DFT results

DFT-PBEsol gives Ag4Cu3 (space group R3m) an electronic DOS in a window of about ±0.4 eV centered on the Fermi energy of 0.269 states/eV per atom.
HISS predicts that Ca2Cu4GeAs3 (space group C222) has an electronic DOS in a window of about ±0.4 eV centered on the Fermi energy of 0.201 states/eV per atom.
r2SCAN+rVV10 gives a neutral vacancy on the O sublattice (V_O) (site 1 of 3) in La2Ti2O7 (lanthanum dititanate) (space group C2/m, No. 12) (vs. pure elements, 33 atoms/cell) an energy of formation of 6.27 eV.
GW (G0W0 from PBE) predicts that ScIn2AlN4 (space group Pm) has a calculated band gap Eg of 2.04 eV.
DFT-PBEsol predicts that Co at the Cu position (Co_Cu) in barium copper bismuth selenide BaCuBiSe3 (space group P-1, No. 2) (1-in-6 replacement) has a total spin magnetic moment of the cell of 2 μ_B and a largest local spin magnetic moment μ_spin of 1.625 μ_B.
LDA+SOC predicts that neutral antisite Ga on the S sublattice (Ga_S) in hafnium gallium sulfide HfGaS (space group P4/nmm, No. 129) (vs. pure elements, 24 atoms/cell) (remark: doubtful: it includes the strain energy of another functional's geometry) has an energy of formation of 2.70 eV.
DFT-r2SCAN predicts that the (100) face of BiCoO3 (bismuth cobaltate) (space group Pnma, No. 62) (10.9 Å thin film) has a CBM depth below vacuum of 4.56 eV.
RS-DDH predicts that a neutral vacancy on the P sublattice (V_P) (site 4 of 7) in Al6BP7 (space group R3m, No. 160) (56-atom simulation cell) (remark: doubtful) has a calculated width of the largest electronic gap close to EF of 0.493 eV, a total spin magnetic moment of the cell of 0.500 μ_B and a largest local spin magnetic moment μ_spin of 0.040 μ_B.
optB88-vdW predicts that a (100)-oriented ordered Hg0.6Zn0.4Te surface (space group C2, No. 5) (5.0 Å thin film) has a CBM depth below vacuum of 3.39 eV.
mBEEF gives Au substituting for Pt in CrPtPd6 (space group P4/mmm) (1 in 4) (remark: doubtful) a total spin magnetic moment of the cell of 8.093 μ_B.
r2SCANh predicts that a neutral Sc-on-Y antisite (site 2 of 2) in Y2Sc3InN6 (space group Pmm2) (24-atom cell) has a calculated width of the largest electronic gap close to EF of 1.512 eV and a calculated HOMO-LUMO gap of 1.512 eV.
DFT-r2SCAN predicts that ordered In0.625Ga0.375 (space group Fmmm, No. 69) has an electronic DOS in a window of about ±0.4 eV centered on the Fermi energy of 0.411 states/eV per atom.